Simulation summary

Task: estimate the DD-PBE0 on HSE06 geometries result for Os at the Hf position in m-HfO2 (charge +1, spin 3/2, about C1 symmetry, nucleus: O with 1 Os at 2.05 Å and 3 Hf at 2.18 to 2.33 Å, 2.05 Å from the atom with the most spin).
Answer: isotropic hyperfine parameter a for ¹⁷O -3.92 MHz, anisotropic part b of the ¹⁷O hyperfine interaction (A∥ = a_iso + 2b) 2.80 MHz, ¹⁷O C_Q -3.39 MHz and net spin within the atom's Voronoi cell 0.091 electrons

Q: What does HSE06 give for an interstitial Cu atom next to La at the Al position in alpha-Al2O3 (charge 0, spin 1/2, about C1 symmetry, nucleus: O with 3 Al at 1.77 to 1.87 Å and 1 La at 2.18 Å, 2.38 Å from the atom with the most spin) (remark: this charge is never the stable one)?
A: The isotropic hyperfine parameter a for ¹⁷O is -97.1 MHz, the anisotropic part b of the ¹⁷O hyperfine interaction (A∥ = a_iso + 2b) is -10.6 MHz, the ¹⁷O C_Q is 3.37 MHz, the quadrupolar asymmetry parameter η_Q is 0.75, the net spin within the atom's Voronoi cell is 0.082 electrons and the PAW-sphere s spin population of the atom is 0.010 electrons.